{"formula": "Pca2_1 HfO2 (001) slab in vacuum (6 cation layers)", "case": "polar along c, each face carrying 3 H2O per 26 Å² cell, with 1 H⁺ fewer on the positive face and 1 more on the negative face", "xc": "r2SCAN+rVV10", "remark": "not checked against measurements; some molecules are loosely bound and turn easily; sensitive to the arrangement of H; the k-mesh can miss a band edge", "electron affinity (from the bulk band edge, polarization's positive face) [eV]": 1.39, "electron affinity (from the bulk band edge, polarization's negative face) [eV]": 0.27}